First-principles data

crystal & symmetry & method & TCR at 300 K [% per K] & ρ(77 K) [μΩ·cm] & lowest 8 nm nanowire resistivity among the three axes at 300 K [μΩ·cm] & 300 K current-weighted mean free path of conduction electrons [nm] & Drude lifetime τ$_D$ at T = 300 K [fs] & κ$_{el}$ at 300 K from the Wiedemann–Franz relation [W/(m·K)] \\
\hline
L12 ScPt3 & Pm-3m & PBEsol+SOC & 0.35 & 3.0 & 27 & 8.5 & 14 & 43 \\
N1 W2 & P6$_3$/mmc & PBEsol+SOC & 0.39 & 3.0 & 31 & 4.6 & 8.8 & 31 \\
Ge3 Li2 Sm2 & Cmcm & r2SCAN & 0.36 & 12 & 88 & 8.9 & 17 & 11 \\
Dy1 Ga1 Pd1 & Pnma & r2SCAN & 0.34 & 9.2 & 49 & 3.9 & 7.4 & 17 \\
A15 V$_3$Co & - & r2SCAN & 0.40 & 2.0 & 36 & 6.3 & 17 & 31 \\
Ge1 Sc4 Te3 & Cmmm & r2SCAN & 0.36 & 5.3 & 52 & 6.5 & 14 & 21 \\
Mo1 N1 Ta1 & P4/nmm & PBEsol+SOC & 0.39 & 1.6 & 23 & 16 & 14 & 63 \\
Bi1 Mg1 Zr1 & P4/nmm & PBEsol+SOC & 0.36 & 2.4 & 34 & 23 & 41 & 47 \\
Er2 Rh3 Si1 & R$\bar{3}$m & r2SCAN & 0.36 & 4.3 & 21 & 6.4 & 9.5 & 29 \\
Ga5 Rh1 Sc1 & P4/mmm & r2SCAN & 0.36 & 2.8 & 28 & 9.4 & 11 & 44 \\
Ho2 Rh1 Si3 & P6$_3$/mmc & r2SCAN & 0.38 & 4.6 & 60 & 11 & 18 & 22 \\
Ta1 W1 & Imma & PBEsol+SOC & 0.36 & 1.1 & 15 & 12 & 15 & 99 \\
antiperovskite SrPt$_3$P & - & r2SCAN & 0.34 & 44 & 190 & 2.5 & 2.0 & 4.1 \\
MAX-phase Nb$_2$GaC & - & r2SCAN & 0.40 & 2.9 & 29 & 6.0 & 9.8 & 31 \\
FeB-type HfSi & - & r2SCAN & 0.39 & 2.4 & 52 & 19 & 32 & 41 \\
Li8 Pb3 & R$\bar{3}$m & PBEsol+SOC & 0.37 & 4.5 & 44 & 9.4 & 13 & 27 \\
B1 Rh3 Sc1 & Pm$\bar{3}$m & r2SCAN & 0.37 & 4.5 & 45 & 5.0 & 13 & 26 \\
Ga4 Sr1 & I4/mmm & r2SCAN & 0.35 & 3.6 & 38 & 13 & 12 & 39 \\
CaGaN & P4/nmm & r2SCAN & 0.38 & 2.3 & 21 & 18 & 20 & 52 \\
Au2 Pd1 Zn2 & R$\bar{3}$m & PBEsol+SOC & 0.34 & 1.9 & 19 & 15 & 13 & 85 \\
Er1 Ga6 & P4/nbm & r2SCAN & 0.34 & 5.5 & 37 & 10 & 8.3 & 28 \\
Mo1 W3 & Immm & PBEsol+SOC & 0.37 & 0.73 & 16 & 16 & 17 & 130 \\
Ir2 Mg1 Rh1 & Imm2 & r2SCAN & 0.36 & 1.7 & 11 & 9.9 & 14 & 66 \\
Cu1 In1 Sn1 & F$\bar{4}$3m & r2SCAN & 0.35 & 1.6 & 17 & 14 & 10 & 92 \\
TaFeP & Pnma & r2SCAN & 0.40 & 4.9 & 75 & 8.4 & 29 & 16 \\
C3 Zr4 & C2/m & r2SCAN & 0.46 & 2.2 & 39 & 7.6 & 15 & 24 \\
In1 Rh2 Zr1 & I4/mmm & r2SCAN & 0.35 & 2.5 & 7.4 & 13 & 17 & 52 \\
Ca2 Ir1 Pd1 Zn1 & Imm2 & PBEsol+SOC & 0.35 & 2.9 & 28 & 13 & 20 & 48 \\
Ge1 P3 & R$\bar{3}$m & r2SCAN & 0.38 & 3.0 & 25 & 12 & 12 & 35 \\
Hf2PSe2 & R-3m & r2SCAN & 0.35 & 9.8 & 49 & 4.8 & 6.6 & 14 \\
Rh1 Sn1 Tb1 & P$\bar{6}$2m & r2SCAN & 0.34 & 15 & 65 & 4.6 & 6.5 & 11 \\
Cu3 Sn1 & P6$_3$/mmc & r2SCAN & 0.35 & 1.4 & 16 & 15 & 13 & 100 \\